{"formula": "Tl2Np2HfS6", "sg": "C2/m", "xc": "r²SCAN+rVV10", "calculated least direct gap [eV]": 1.11, "calculated band gap with spin-orbit coupling [eV]": 0.84}
{"formula": "cesium actinium selenide CsAcSe2", "sg": "R-3m, rhombohedral", "xc": "HSE06", "calculated least direct gap [eV]": 3.39, "calculated band gap with spin-orbit coupling [eV]": 3.01, "calculated least direct gap with spin-orbit coupling [eV]": 3.15}
{"formula": "KSr2AtO6", "sg": "R-3, rhombohedral", "xc": "HSE06", "calculated least direct gap [eV]": 3.49, "calculated band gap with spin-orbit coupling [eV]": 3.14, "calculated least direct gap with spin-orbit coupling [eV]": 3.54}
{"formula": "BaLaCdNbO6", "sg": "P1, triclinic", "xc": "HSE06", "calculated least direct gap [eV]": 4.76, "calculated band gap with spin-orbit coupling [eV]": 4.66}
{"formula": "silver zinc fluoride AgZnF6", "sg": "P-31c, trigonal", "xc": "HSE06", "calculated least direct gap [eV]": 1.67}
{"formula": "palladium platinum fluoride PdPtF6", "sg": "R-3, rhombohedral", "xc": "HSE06", "calculated least direct gap [eV]": 3.53}
{"formula": "barium vanadium fluoride BaVF4", "sg": "Cmcm, orthorhombic", "xc": "HSE06", "calculated least direct gap [eV]": 3.61}
{"formula": "Li2InSbBr6", "sg": "R-3, rhombohedral", "xc": "HSE06", "calculated least direct gap [eV]": 2.51, "calculated band gap with spin-orbit coupling [eV]": 2.23, "calculated least direct gap with spin-orbit coupling [eV]": 2.23}
{"formula": "niobium chloride NbCl5", "sg": "P21/c, monoclinic", "measured": "NbCl5 (C2/m): band gap = 2.7 eV", "xc": "HSE06", "calculated least direct gap [eV]": 3.46, "calculated band gap with spin-orbit coupling [eV]": 3.43}
{"formula": "YPSe4", "sg": "P-1, triclinic", "xc": "GW (G0W0@r²SCAN)", "calculated least direct gap [eV]": 2.60, "quasiparticle weight at valence top": 0.76, "quasiparticle weight at conduction bottom": 0.79, "calculated band gap with spin-orbit coupling [eV]": 2.52, "calculated least direct gap with spin-orbit coupling [eV]": 2.60}
{"formula": "C12H9ClN2S", "sg": "P-1, triclinic", "xc": "HSE06", "calculated least direct gap [eV]": 3.81, "calculated band gap with spin-orbit coupling [eV]": 3.73}
{"formula": "NaNdSeS", "sg": "R3m, rhombohedral", "xc": "HSE06", "remark": "4f levels left out", "calculated least direct gap [eV]": 3.45}
{"formula": "Ag3CrO4Cl", "sg": "P4/nmm", "xc": "HSE06", "calculated least direct gap [eV]": 2.60, "calculated band gap with spin-orbit coupling [eV]": 2.26}
{"formula": "KAg2Br4", "sg": "C2/c", "xc": "HSE06", "calculated least direct gap [eV]": 0.63}
{"formula": "C16H15N3S2", "sg": "P-1, triclinic", "xc": "HSE06", "calculated least direct gap [eV]": 2.75, "calculated band gap with spin-orbit coupling [eV]": 2.72}
{"formula": "SrAg2(CO3)2", "sg": "P-3, trigonal", "xc": "HSE06", "calculated least direct gap [eV]": 4.80, "calculated band gap with spin-orbit coupling [eV]": 3.99}
{"formula": "rubidium mercury titanium sulfide Rb2HgTiS4", "sg": "Fddd, orthorhombic", "xc": "HSE06", "calculated least direct gap [eV]": 3.07, "calculated band gap with spin-orbit coupling [eV]": 3.03, "calculated least direct gap with spin-orbit coupling [eV]": 3.07}
{"formula": "silver zinc fluoride AgZnF5", "sg": "C2/c, monoclinic", "xc": "HSE06", "calculated least direct gap [eV]": 1.86, "calculated band gap with spin-orbit coupling [eV]": 1.49}
{"formula": "Fe5V(PO4)6", "sg": "P1, triclinic", "xc": "r²SCAN+U", "calculated least direct gap [eV]": 0.87}
{"formula": "elpasolite Rb2KCrF6", "xc": "HSE06", "calculated least direct gap [eV]": 6.02}
{"formula": "cesium lithium neptunium chloride Cs2LiNpCl6", "sg": "Fm-3m, cubic", "xc": "r²SCAN+U", "calculated least direct gap [eV]": 2.79, "calculated band gap with spin-orbit coupling [eV]": 2.64}
{"formula": "sodium chloride NaCl5", "sg": "Cm, monoclinic", "xc": "HSE06", "calculated least direct gap [eV]": 3.36, "calculated band gap with spin-orbit coupling [eV]": 3.14}
{"formula": "MgAlIO6", "sg": "P-31c", "xc": "HSE06", "calculated least direct gap [eV]": 4.83, "calculated band gap with spin-orbit coupling [eV]": 4.73, "calculated least direct gap with spin-orbit coupling [eV]": 4.84}
{"formula": "rubidium silver chromium chloride Rb2AgCrCl6", "sg": "Fm-3m, cubic", "xc": "HSE06", "calculated least direct gap [eV]": 2.96}